Simulation summary

Compound	Space group	System	Functional	Remark	Result
Sn3ZrS4Se4	P2/m	-	r2SCAN+D3(BJ)	-	density 5.013 g/cm^3; average nearest-neighbor distance 2.616 Å; a-axis lattice constant 6.103 Å; b-axis lattice constant 3.737 Å; unit-cell edge length c 12.95 Å; conventional-cell β 91.28 degrees
Ni4W	I4/m, No. 87	-	AM05	-	electronic density of states near the Fermi level (within about 0.2 eV) 0.933 states/eV per atom
CoPt2NiAl4	Cmmm	-	r2SCAN	-	density 9.878 g/cm^3; average nearest-neighbor distance 2.523 Å; a-axis lattice constant 6.125 Å; b-axis lattice constant 11.91 Å; unit-cell edge length c 2.838 Å; mean distance between the cobalt site and the 14 closest atoms 2.686 Å
PdNiGe2	P21/m	-3.6% uniaxial strain along [001]	PET-MAD-S 1.6 (machine-learned potential)	-	strain-induced change in total energy 6.569 meV per atom; uniaxial tensile stress (negative in compression) -3.746 GPa
Ge2SnS2Te	P-3m1	-	HSE06	-	calculated Eg^dir 0.230 eV
MoHf5C4N2	C2/m, No. 12	-	PET-OMat-S (machine-learned potential)	-	Voigt–Reuss–Hill shear modulus 175.3 GPa; aggregate Young's modulus Y (VRH) 426.8 GPa; νH 0.218; longitudinal wave speed cL in a polycrystal 6.258 km s⁻¹; transverse sound velocity vt of the polycrystalline aggregate 3.760 km s⁻¹; Debye temperature (elastic) 542.6 K
C6NH6Br3	P2_1/m, No. 11	(001) in-plane biaxial strain of -3%	r2SCAN+D3(BJ)	-	reciprocal of the direction-averaged inverse hole effective mass 2.609 mₑ
ZnCd4Se3STe	C2, No. 5	50% unlike-species pairs, C2 ordering	r2SCAN	-	cell volume per atom 28.0 Å3/atom
LuAlTa2O8	P2	-	PBE0	-	calculated bandgap energy 6.02 eV
Mn5Pt	Cmmm	+1.12% shear strain between [001] and [100]	PBEsol	doubtful: the result may have an error that comes from the set-up or the analysis	maximum site-projected spin moment 2.523 Bohr magnetons
GeSc4Se7	P-3m1, No. 164	ε_[11-20] = +1.5%, uniaxial	r2SCAN+rVV10	-	strain-induced change in total energy 1.471 meV per atom; uniaxial tensile stress (negative in compression) 1.356 GPa
BaSiSe3	C2/m, No. 12	-	PBEsol	-	softest optical mode frequency at q = 0 (negative if unstable) 33.45 cm-1; average ε∞ 6.493; static refractive index n(0) averaged over directions 2.548